Simulation summary

Within r2SCAN, tetragonal MgZn2MoN4 (space group I-42m, #121) is found to have a hull distance of 12 meV/atom, an atomisation energy per atom of 4.24 eV/atom and a theoretical density of 5.18 g cm⁻³. hexagonal Cr4ZnGeN2 (space group P-6m2, #187) was studied in r2SCAN, where its unscreened plasma frequency equals 2.18 eV, its Fermi velocity v_F (rms) equals 1.97 ×10⁵ m/s, its interconnect figure of merit ρλ equals 22.2 ×10⁻¹⁶ Ω m², its min. plasma freq. equals 0.69 eV, its Drude plasma energy (maximum over directions) equals 2.63 eV and its resistivity × MFP along the best axis equals 15.6 ×10⁻¹⁶ Ω m². Within HSE06, monoclinic RbCaCrO4 (space group P21/m, #11) is found to have a largest sphere-integrated Cr moment magnitude of 0.76 μB. orthorhombic CsLiNpSe3 (space group Cmcm, #63) was studied in r2SCAN+rVV10, where its Np atomic magnetic moment μ(Np) equals 3.05 μB.